{"compound": "amorphous In-Ga-Zn oxide (In:Ga:Zn = 5:1:3)", "system": "O atom (bonded to 1 In, 1 Ga and 1 Zn; to 2 In, 1 Ga and 1 Zn without the defect; 2.85 Å from the defect) at an O vacancy (charge +2; the missing O was bonded to 3 In; nearest metals In at 2.1 Å, In at 2.4 Å, In at 2.5 Å, Ga at 3.1 Å and Zn at 3.5 Å)", "method": "HSE06 on r2SCAN geometries", "remark": "such values missed their lab check; a learned potential made the glass", "¹⁷O quadrupolar coupling constant C_Q [MHz]": 5.01}
{"compound": "amorphous indium zinc oxide with an atomic In:Zn ratio of 1:1", "system": "O atom (bonded to 3 In and 1 Zn; to 2 In and 1 Zn without the defect; 3.20 Å from the defect) at interstitial H (charge +1; as a hydroxyl; nearest metals In at 2.5 Å, In at 2.7 Å, In at 2.7 Å, Zn at 2.8 Å and Zn at 2.9 Å)", "method": "LAK on r2SCAN geometries", "remark": "such values missed their lab check; a learned potential made the glass; includes a lasting rearrangement of the glass", "¹⁷O quadrupolar coupling constant C_Q [MHz]": 1.11}
{"compound": "non-crystalline In–Ga–Zn oxide with [In]:[Ga]:[Zn] = 1:1:4", "system": "O atom (bonded to 1 Ga and 3 Zn; 2.46 Å from the defect) at an O vacancy holding one H (charge -1; as H on metal; the missing O was bonded to 1 In and 3 Zn; nearest metals Zn at 1.6 Å, Zn at 1.8 Å, In at 2.0 Å, Zn at 2.1 Å and Zn at 3.5 Å)", "method": "HSE06 on r2SCAN geometries", "remark": "such values missed their lab check; a learned potential made the glass; it may ionize in a larger cell; metals trap two of the electrons, and in HSE06 such forms are almost never as stable as charge +1", "¹⁷O quadrupolar coupling constant C_Q [MHz]": -3.69}
{"compound": "amorphous In-Ga oxide (In:Ga = 3:1)", "system": "O atom (bonded to 2 In and 1 Ga; 3.18 Å from the defect) at interstitial H (charge -1; as H on metal; nearest metals In at 1.7 Å, Ga at 2.3 Å, In at 3.0 Å, Ga at 3.2 Å and Ga at 3.2 Å)", "method": "r2SCAN meta-GGA", "remark": "such values missed their lab check; a learned potential made the glass; the structure isn't a minimum in HSE06; usually not the lowest form at this charge; includes a lasting rearrangement of the glass", "¹⁷O quadrupolar coupling constant C_Q [MHz]": 2.97, "EFG asymmetry parameter η": 0.83}
{"compound": "non-crystalline In–Ga–Zn oxide with [In]:[Ga]:[Zn] = 4:2:3", "system": "O atom (bonded to 2 In and 2 Zn; 3.30 Å from the defect) at an O vacancy (charge +2; the missing O was bonded to 2 In and 2 Zn; nearest metals Zn at 2.3 Å, In at 2.5 Å, Zn at 2.6 Å, In at 3.1 Å and In at 3.3 Å)", "method": "r2SCAN meta-GGA", "remark": "such values missed their lab check; a learned potential made the glass", "¹⁷O quadrupolar coupling constant C_Q [MHz]": -1.30, "EFG asymmetry parameter η": 0.55}
{"compound": "amorphous InGaZnO4 of low density (5.24 g/cm³)", "system": "O atom (bonded to 1 In, 1 Ga and 2 Zn at 1.80 to 2.34 Å), defect-free, quenched sample 5", "method": "r2SCAN meta-GGA", "remark": "such values missed their lab check; a learned potential made the glass; the sign means little, as η is near 1", "¹⁷O quadrupolar coupling constant C_Q [MHz]": 3.41, "EFG asymmetry parameter η": 0.93}
{"compound": "non-crystalline In–Ga–Zn oxide with [In]:[Ga]:[Zn] = 3:1:1", "system": "O atom (bonded to 3 In; 3.92 Å from the defect) at an O vacancy holding one H (charge +1; as H on metal; the missing O was bonded to 2 In and 1 Ga; nearest metals Ga at 1.6 Å, In at 2.2 Å, In at 2.6 Å, In at 3.2 Å and In at 3.6 Å)", "method": "LAK on r2SCAN geometries", "remark": "such values missed their lab check; a learned potential made the glass", "¹⁷O quadrupolar coupling constant C_Q [MHz]": -2.07}
{"compound": "amorphous indium zinc oxide with an atomic In:Zn ratio of 2:1", "system": "O atom (bonded to 3 In and 1 Zn at 1.98 to 2.22 Å), defect-free, melt-quenched sample 2", "method": "r2SCAN with semicore states", "remark": "such values missed their lab check; a learned potential made the glass", "¹⁷O quadrupolar coupling constant C_Q [MHz]": -1.72}
{"compound": "amorphous In-Ga-Zn oxide (In:Ga:Zn = 4:1:1)", "system": "O atom (bonded to 4 In at 2.17 to 2.33 Å), defect-free, quenched sample 1", "method": "LAK on r2SCAN geometries", "remark": "such values missed their lab check; a learned potential made the glass", "¹⁷O quadrupolar coupling constant C_Q [MHz]": 2.33}
{"compound": "amorphous indium zinc oxide with an atomic In:Zn ratio of 1:3", "system": "O atom (bonded to 1 In and 3 Zn; 3.68 Å from the defect) at interstitial H (charge +1; as a hydroxyl; nearest metals Zn at 2.4 Å, Zn at 2.4 Å, Zn at 2.5 Å, Zn at 2.9 Å and Zn at 2.9 Å)", "method": "LAK on r2SCAN geometries", "remark": "such values missed their lab check; a learned potential made the glass", "¹⁷O quadrupolar coupling constant C_Q [MHz]": -1.80}
{"compound": "non-crystalline In–Ga–Zn oxide with [In]:[Ga]:[Zn] = 2:1:1", "system": "O atom (bonded to 1 In, 1 Ga and 1 Zn at 1.86 to 2.29 Å), defect-free, melt-quenched sample 7", "method": "r2SCAN meta-GGA", "remark": "such values missed their lab check; a learned potential made the glass", "¹⁷O quadrupolar coupling constant C_Q [MHz]": 4.87, "EFG asymmetry parameter η": 0.54}
{"compound": "non-crystalline In–Ga–Zn oxide with [In]:[Ga]:[Zn] = 2:1:2", "system": "O atom (bonded to 2 In and 2 Zn; 3.92 Å from the defect) at interstitial H (charge +1; as a hydroxyl; nearest metals Ga at 2.4 Å, In at 2.4 Å, In at 2.7 Å, Zn at 2.8 Å and Zn at 3.0 Å)", "method": "r2SCAN meta-GGA", "remark": "such values missed their lab check; a learned potential made the glass", "¹⁷O quadrupolar coupling constant C_Q [MHz]": -3.67, "EFG asymmetry parameter η": 0.38}
{"compound": "amorphous In-Ga-Zn oxide (In:Ga:Zn = 1:3:6)", "system": "O atom (bonded to 1 In, 1 Ga and 1 Zn; 3.23 Å from the defect) at an O vacancy (charge +2; the missing O was bonded to 4 Zn; nearest metals Zn at 2.2 Å, Zn at 2.3 Å, Zn at 2.5 Å, Zn at 2.6 Å and Zn at 2.7 Å)", "method": "LAK on r2SCAN geometries", "remark": "such values missed their lab check; a learned potential made the glass", "¹⁷O quadrupolar coupling constant C_Q [MHz]": 4.13}
{"compound": "amorphous In-Ga-Zn oxide (In:Ga:Zn = 1:1:2)", "system": "O atom (bonded to 1 In, 1 Ga and 2 Zn at 1.88 to 2.26 Å), defect-free, quenched sample 6", "method": "LAK on r2SCAN geometries", "remark": "such values missed their lab check; a learned potential made the glass", "¹⁷O quadrupolar coupling constant C_Q [MHz]": 2.42}
{"compound": "non-crystalline In–Ga–Zn oxide with [In]:[Ga]:[Zn] = 1:2:1", "system": "O atom (bonded to 2 In and 2 Ga; 2.99 Å from the defect) at interstitial H (charge +1; as a hydroxyl; nearest metals In at 2.5 Å, Ga at 2.5 Å, In at 2.6 Å, Ga at 3.0 Å and Ga at 3.0 Å)", "method": "r2SCAN meta-GGA", "remark": "such values missed their lab check; a learned potential made the glass; includes a lasting rearrangement of the glass", "¹⁷O quadrupolar coupling constant C_Q [MHz]": -2.24, "EFG asymmetry parameter η": 0.69}
{"compound": "amorphous In-Ga oxide (In:Ga = 1:1)", "system": "O atom (bonded to 3 In and 1 Ga at 1.90 to 2.39 Å), defect-free, quenched sample 4", "method": "LAK on r2SCAN geometries", "remark": "such values missed their lab check; a learned potential made the glass", "¹⁷O quadrupolar coupling constant C_Q [MHz]": 3.47}
{"compound": "non-crystalline In–Ga–Zn oxide with [In]:[Ga]:[Zn] = 1:3:2", "system": "O atom (bonded to 2 Ga; 2.73 Å from the defect) at an O vacancy (charge 0; the missing O was bonded to 2 Ga and 1 Zn; nearest metals Ga at 1.6 Å, Ga at 1.7 Å, Zn at 1.8 Å, Ga at 3.7 Å and Zn at 3.9 Å)", "method": "r2SCAN meta-GGA", "remark": "such values missed their lab check; a learned potential made the glass", "¹⁷O quadrupolar coupling constant C_Q [MHz]": -5.34, "EFG asymmetry parameter η": 0.81}
{"compound": "glassy Ga2O3", "system": "O atom (bonded to 3 Ga at 1.86 to 1.94 Å) (the higher in coupling of 2 such), defect-free, melt-quenched sample 4", "method": "LAK on r2SCAN geometries", "remark": "such values missed their lab check; a learned potential made the glass", "¹⁷O quadrupolar coupling constant C_Q [MHz]": 6.08}
{"compound": "amorphous In-Ga-Zn oxide (In:Ga:Zn = 10:1:1)", "system": "O atom (bonded to 2 In and 1 Zn; 2.87 Å from the defect) at an O vacancy (charge 0; the missing O was bonded to 3 In; nearest metals In at 2.0 Å, In at 2.1 Å, In at 2.3 Å, In at 2.9 Å and Zn at 3.2 Å)", "method": "LAK on r2SCAN geometries", "remark": "such values missed their lab check; a learned potential made the glass; it may ionize in a larger cell", "¹⁷O quadrupolar coupling constant C_Q [MHz]": 4.31}
{"compound": "non-crystalline In–Ga–Zn oxide with [In]:[Ga]:[Zn] = 2:1:3", "system": "O atom (bonded to 3 In and 1 Ga; 3.67 Å from the defect) at an O vacancy holding one H (charge -1; as H on metal; the missing O was bonded to 1 In and 2 Zn; nearest metals Zn at 1.9 Å, Zn at 2.2 Å, In at 2.4 Å, In at 2.8 Å and Zn at 3.1 Å)", "method": "LAK on r2SCAN geometries", "remark": "such values missed their lab check; a learned potential made the glass; it may ionize in a larger cell; metals trap two of the electrons, and in HSE06 such forms are almost never as stable as charge +1", "¹⁷O quadrupolar coupling constant C_Q [MHz]": -2.70}
{"compound": "non-crystalline In–Ga–Zn oxide with [In]:[Ga]:[Zn] = 2:2:1", "system": "O atom (bonded to 2 In and 1 Ga; 1.67 Å from the defect) at interstitial H (charge -1; as a hydroxyl; nearest metals Ga at 2.3 Å, In at 2.6 Å, In at 2.7 Å, Ga at 2.7 Å and In at 2.9 Å)", "method": "r2SCAN meta-GGA", "remark": "such values missed their lab check; a learned potential made the glass; the structure isn't a minimum in HSE06; metals trap two of the electrons, and in HSE06 such forms are almost never as stable as charge +1", "¹⁷O quadrupolar coupling constant C_Q [MHz]": 5.07, "EFG asymmetry parameter η": 0.73}
{"compound": "amorphous In-Ga oxide (In:Ga = 1:2)", "system": "O atom (bonded to 1 In and 2 Ga at 1.82 to 2.08 Å), defect-free, quenched sample 2", "method": "LAK on r2SCAN geometries", "remark": "such values missed their lab check; a learned potential made the glass", "¹⁷O quadrupolar coupling constant C_Q [MHz]": 4.55}